DFT results

Crystal & System & Functional & Remark & Binding energy to a neighbouring Zr vacancy (positive if they attract) [eV] & Barrier to hop into a neighbouring Zr vacancy [eV] \\
\hline
Ag substituted at the Zr position in non-crystalline Ni50Zr50 & averaged over the different sites & r2SCAN & not checked against measurements; a learned potential made the glass; only 1 site gave a value; sites were chosen for an easy hop of the host's atom & -0.17 & 0.28 \\